Q: What does RPBE//r²SCAN+rVV10 give for the reaction Si2H6(g) → Si2H5* + H* (dissociative adsorption) at the two atoms of one dimer (bare Si and bare Si) on clean Si(001)-2×1 (2.36 nm² cell) (remark: not checked against measurements)?
A: The adsorption energy of the reactant before it reacts (negative values mean binding) is 0.14 eV and the overall reaction energy, from the separated reactants to the product is -1.59 eV.

Q: What does rev-vdW-DF2//r²SCAN+rVV10 give for the reaction O-H* + Hf(OiPr)4 → O-Hf(OiPr)3* + iPrOH (first ligand exchange) on α-cristobalite SiO2(101) with single silanols (one OH per surface Si) at 4.9 per nm² (1.63 nm² simulation cell) (remark: not checked against measurements)?
A: The adsorption energy of the reactant before it reacts (negative values mean binding) is -1.43 eV, the reaction energy from separated reactants to separated products is -1.20 eV, the energy change from separated reactants to products still adsorbed on the surface is -1.97 eV and the desorption energy of the volatile product is 0.76 eV.

Task: estimate the ωB97M-V//r²SCAN+rVV10 result for the ligand transfer F* + SiCl4 → Cl* + SiFCl3, which hands Cl to a top Hf atom (originally bonded to 5 F and 3 O; already with 2 Cl in place of as many F; already 2.8 Å from its original site) on fluorinated (-111)-oriented slab of monoclinic HfO2 with 18.3 × 10¹⁴ fluorine atoms per cm² (in-plane supercell area: 1.31 nm2) (remark: not checked against measurements; the starting surface has a lower form; the surface is metastable, as it has a lower form).
Answer: ΔE_ads before reaction (negative if bound) -0.71 eV, reaction energy with products still adsorbed, relative to the separated reactants -1.08 eV and reaction energy with the surface in its lowest-energy configuration found, separated reactants to separated products -0.36 eV

Q: What does rev-vdW-DF2//r²SCAN+rVV10 give for the reaction Ge2H6(g) → GeH3* + GeH3* (dissociative adsorption) at the two atoms of one dimer (bare Ge and bare Ge) on otherwise H-terminated Ge(001)-(2×1) (2.56 nm² simulation cell) (remark: not checked against measurements)?
A: The adsorption energy of the reactant before it reacts (negative values mean binding) is -0.49 eV and the energy of reaction from isolated reactants to product, at the best site identified is -1.76 eV.

Q: What does HSE06-D3(BJ)//r²SCAN+rVV10 with a CCSD(T) cluster correction give for the reaction SiH3CH3(g) → SiH2CH3* + H* (dissociative adsorption; SiH2CH3 goes to the Ge atom and H to the Si atom) at two bonded surface atoms (bare Si and bare Ge) on otherwise H-covered Si(110) (1.25 nm² cell) (remark: not checked against measurements)?
A: The adsorption energy of the reactant before it reacts (negative values mean binding) is -0.50 eV and the overall reaction energy, from the separated reactants to the product is -2.19 eV.

Q: What does RPBE//r²SCAN+rVV10 give for the etch step O2(g) → O (on 1 Ir) + O (on 3 Ir) (O2 breaking its O-O bond) on bare Ir(111) surface (in-plane supercell area: 1.02 nm2) (remark: not checked against measurements)?
A: The ΔE_ads before reaction (negative if bound) is -0.71 eV.

Q: What does HSE06-D3(BJ)//r²SCAN+rVV10 with a CCSD(T) cluster correction give for the reaction SiH2Cl2(g) → SiH2Cl* + Cl* (dissociative adsorption) at the two atoms of one dimer (bare Si and bare Si) on H-precovered Si(001)-(2×1), reaction site excepted, with one C atom as the nearest non-bonded top-layer neighbour of like type (2.36 nm² simulation cell) (remark: not checked against measurements)?
A: The adsorption energy of the reactant before it reacts (negative values mean binding) is -0.50 eV and the overall reaction energy, from the separated reactants to the product is -2.38 eV.

Task: estimate the rev-vdW-DF2//r²SCAN+rVV10 result for the etch step HCl(g) → Cl (on 2 Ru) + H (on 2 Ru) (HCl breaking its H-Cl bond) on RuAl(110) at zero adsorbate coverage (in-plane supercell area: 1.00 nm2) (remark: not checked against measurements; its electronic state is in doubt; r2SCAN+rVV10's magnetism here may be an artefact).
Answer: ΔE_ads before reaction (negative if bound) -0.41 eV

Task: estimate the HSE06-D3(BJ)//r²SCAN+rVV10 result for the reaction N-GaMe2* + NH3 → N-GaMe(NH2)* + CH4 (co-reactant's ligand exchange; following N-H* + GaMe3 → N-GaMe2* + CH4; the grafted Ga is bonded to one N and one NH2 of the surface) on β-Si3N4(0001), surface coverage 6.0 NH2 nm⁻² and 6.0 NH nm⁻² (1.50 nm² simulation cell) (remark: not checked against measurements).
Answer: adsorption energy of the reactant before it reacts (negative values mean binding) -0.45 eV, reaction energy from separated reactants to separated products -0.56 eV, overall reaction energy at the best site found, separated reactants to separated products -0.85 eV, energy change from separated reactants to products still adsorbed on the surface -0.74 eV and desorption energy of the volatile product 0.18 eV

Q: What does HSE06-D3(BJ)//r²SCAN+rVV10 give for the reaction SiH4(g) → SiH3* + H* (dissociative adsorption; SiH3 goes to the Ge atom and H to the Ga atom) at the two atoms of one dimer (bare Ge and bare Ga) on clean Ge(001) 2×1 (2.56 nm² simulation cell) (remark: not checked against measurements)?
A: The adsorption energy of the reactant before it reacts (negative values mean binding) is -0.43 eV and the overall reaction energy, from the separated reactants to the product is -1.06 eV.

Q: What does rev-vdW-DF2//r²SCAN+rVV10 give for the reaction SiHCl3(g) → SiHCl2* + Cl* (dissociative adsorption) at the two atoms of one dimer (bare Si and bare Si) on H-precovered Si(001)-(2×1), reaction site excepted, with one Sn atom as the nearest non-bonded top-layer neighbour of like type (2.36 nm² simulation cell) (remark: not checked against measurements)?
A: The adsorption energy of the reactant before it reacts (negative values mean binding) is -0.38 eV and the overall reaction energy, from the separated reactants to the product is -2.28 eV.